Simulation summary

Calculations on C6H4F4Br2P2 in P-1 (at 3 GPa) with RS-DDH yield a theoretical band gap of 4.23 eV. Calculations on white tin (Sn) (sheared by +6.75% between the [110] and [001] axes) with HSE06 yield a theoretical band gap of 0.00 eV. In the lab, unstrained Sn (I41/amd) shows a band gap of 0 eV (a metal, no gap). Calculations on MgPbSnTe3 in P3m1 (-3% axial strain in the [0001] direction) with HSE06 yield a theoretical band gap of 0.51 eV. With HSE06, we obtain for Ni6TeSe7 in Cm a theoretical band gap of 0.00 eV. Calculations on Cd4ZnSeTe4 in I-4m2 with r2SCANh yield a theoretical band gap of 1.68 eV. With DD-r2SCANH, we obtain for Tl2LiGaF6 in Fm-3m a theoretical band gap of 6.80 eV. Calculations on Rb2TiCl5 in P4/mmm with PBEsol yield a theoretical band gap of 0.00 eV. With r2SCAN, we obtain for TaW4ZrN6 in P-6m2 a theoretical band gap of 0.00 eV. Calculations on YNi2Ge2 in I4/mmm with PBEsol yield a theoretical band gap of 0.00 eV. Calculations on ZrTiIr in Imma ((001)-plane biaxial strain: -1%) with PBEsol yield a theoretical band gap of 0.00 eV. Calculations on Sn2Cd2S3Te in P4mm with SCAN yield a theoretical band gap of 0.00 eV. Calculations on Cu3CS4 in I-42m with HSE06 yield a theoretical band gap of 0.00 eV.